According to HSE12, the (010) surface of Ga5PSb4 [Imm2] (10.6 Å film) has a CBM depth below vacuum of 3.72 eV.
According to DFT (PBEsol), the (0 0 1) Na3ScF6 surface [P2_1/c, No. 14] (16.2 Å film) has an ionization energy of 7.51 eV.
According to PET-OMat-S (machine-learned potential), V5CrC4 [Cm, No. 8] has a polycrystalline transverse sound velocity of 4.742 km/s and a Debye temperature from elastic wave velocities of 737.2 K.
At the DFT-LDA level, Si substituting for Ga (site 1 of 3) in Ga3Al4P6As [Cm] (1 in 9) (remark: doubtful: it includes the strain energy of another functional's geometry) shows a substitution energy E_sub of 1.26 eV.